Computed values

Calculations on the etch step (*Si)2(*SiBr)SiBr + Cl2(g) → (*Si)2SiBrCl + *SiBrCl (Cl2 breaking the Si-Si dimer bond) on Br-terminated Si(100)-(2×1) (one Br per dimer atom) (supercell cross-section 1.18 nm²) with RPBE//r2SCAN+rVV10 (remark: r2SCAN+rVV10 missed its lab check on barriers; a lower path may exist) yield an activation barrier (from the adsorbed state) of 1.53 eV, a transition-state energy (relative to the separated reactants) of 1.64 eV, a reverse barrier of 0.98 eV and an overall barrier (largest rise from any state to a later one) of 1.64 eV.

Calculations on the reaction Al(N(CH3)2)3* → Al(N(CH3)2)2* + N(CH3)2* on Al-terminated RuAl(100) precovered with 1.9 dmbd per nm² (1.61 nm² cell, dmbd: 2,3-dimethylbutadiene) with harmonic transition-state theory on optB88-vdW//rev-vdW-DF2 (remark: the same calculation in rev-vdW-DF2 missed its lab check on clean surfaces' barriers; the layer rearranges into a higher form than its reference, and a lower one may exist; may be too fast, as any rise to the separated fragments isn't counted) yield a log10 of the forward rate constant in s⁻¹ (200 °C) of -8.3, a log10 of the forward rate constant in s⁻¹ (300 °C) of -5.3, a log10 of the forward rate constant in s⁻¹ (400 °C) of -3.3 and a log10 of the reaction probability per collision from the gas (300 °C, if the layer doesn't block it) of -14.3.